First-principles data

At the rSCAN level, Ga3AlN4 in P-43m (+0.5% uniaxial strain along [111]) shows an average volume per atom of 11.4 Å³ per atom. According to DFT (PBEsol), Tl2SbBi in P4/mmm (+1% uniaxial deformation along [001]) has an average volume per atom of 29.2 Å³ per atom. According to PET-MAD-S 1.6 (machine-learned potential), ZrTaSi2 in Pmmm has an average volume per atom of 16.9 Å³ per atom. At the DFT (PBE) level, PdPBr in P212121 shows an average volume per atom of 21.8 Å³ per atom.